First-principles data

Cs2PdBiSb in C2/m, (2+2) SL
functional: HSE06
mean distance from Sb to its 3 nearest neighbours: 2.702 Å
mean distance from Bi to its 3 nearest neighbours: 2.815 Å